Simulation summary

compound; space group; method; remark; enthalpy of mixing ΔH_mix from the R3m end members Zn₄STe₃ and Zn₄SSe₃ [meV/atom]
SSe₂TeZn₄; Pm; HSE06 hybrid DFT; doubtful: it includes the strain energy of another functional's geometry; 12.47